First-principles data

Co₃Ge₂ (space group No. 187), (112̄0)-oriented surface, 3.9 Å thick
functional: GGA-PBE
remark: doubtful: it includes the strain energy of another functional's geometry
surface energy: 1.40 J/m2

Nb₂CN (space group No. 164), (101̄0)-oriented surface, 7.8 Å thick
functional: LDA (VWN)
density of states within about 0.2 eV of the Fermi level: 0.486 states/eV per atom

BiSbSeTe₂ (space group No. 160), nanosheet, 1L nanosheet
functional: PBEsol+D3(BJ)
mean electron effective mass: 0.10 m_e

HfZr₂N₃ (space group No. 164), point defect Sn(Hf), 1/4 substitution
functional: GGA-PBE
density of states within about 0.4 eV of the Fermi level: 0.323 states/eV per atom

rutile-type iridium oxide, point defect Oᵢ⁰, calculated in a cell of 24 atoms
functional: r2SCAN+rVV10
density of states within about 0.4 eV of the Fermi level: 0.468 states/eV per atom

ZrPI (space group No. 156)
functional: PBE+D3(BJ)
lowest optical phonon at the zone centre (negative if imaginary): 94.56 cm⁻¹
mean electronic relative permittivity: 12.56
long-wavelength refractive index (mean over directions): 3.544

alpha-Hg2MoO4 (space group C2/c), sheet, 1 layer
functional: HSE06@PBE
calculated smallest direct gap: 3.910 eV

Ba₂TiHfO₆ (space group No. 225)
functional: GGA-PBEsol
static dielectric constant: 70.6
experiment: BaHf0.5Ti0.5O3 (alloy, amorphous): static permittivity = 18 (film, at 100 kHz, as deposited at 400 C, approximate, capacitance-voltage)